HSE06+D3(BJ) predicts that an atomically thin sheet of HfTa2Te6 (space group #12) (1 layer) has a computed electronic band gap of 0.0 eV.
HSE06 predicts that phosphorus-site silicon in CsGaP (space group #71) (1 in 10) (remark: doubtful: it includes the strain energy of another functional's geometry) has a substitution energy of 2.0 eV.
HSE06 predicts that tin-site cadmium in CaZnSn (space group #216) (1 in 8) has a density of electronic states g(E) within roughly 0.4 eV on either side of the Fermi level of 0.193 states/eV per atom.
LDA (VWN) predicts that PrCd2 (10-10) (space group #191) (8.8 Å film) has a density of electronic states g(E) within roughly 0.2 eV on either side of the Fermi level of 3.936 states/eV per atom, a spin polarisation near the Fermi level of 74.52 % and a highest spin moment of any atom of 2.433 μ_B.
PBEsol predicts that V11Ru (space group #71) has an elastic Debye temperature θD of 402.2 K.
r2SCAN predicts that Cu4Ag2Al9 (space group #5) has an average volume per atom of 15 A^3/atom.
PBEsol gives neutral manganese on the iron site in Sc2Mn3Fe (space group #194) (36-atom cell) a density of electronic states g(E) within roughly 0.4 eV on either side of the Fermi level of 1.114 states/eV per atom, a spin polarisation near the Fermi level of 4.39 %, a total magnetic moment per cell of 8.159 μ_B and a highest spin moment of any atom of 1.130 μ_B.
HSE06 predicts that indium-site thallium (site 1 of 2) in In2Ga3Al2P7 (space group #160) (25% Tl) has a cell length a of 3.958 Å, a unit-cell parameter c of 68.04 Å, an avg. dopant–NN distance (4 neighbors) of 2.531 Å and a relative change in volume per atom of 0.395 %.